{"formula": "Si(100)-p(2×2) + 13.5 Br/nm², adsorbed on the bare buckled-dimer surface", "case": "periodic surface cell, 1.18 nm² in area", "xc": "r²SCAN+rVV10", "remark": "a rebuilt layer, which a real surface needn't reach; from a provisional projection", "Br-Si ICOHP (avg.), added Br attached to 1 Si [eV]": -6.26, "mean ICOBI per Br–Si bond, added Br with 1 Si neighbours": 0.90}